Simulation summary

Crystal	Space group	Functional	Longest P bond length in the first coordination shell [Å]
ordered In$_{0.75}$Ga$_{0.25}$P$_{0.5}$As$_{0.5}$	Amm2	GGA-PBEsol	2.553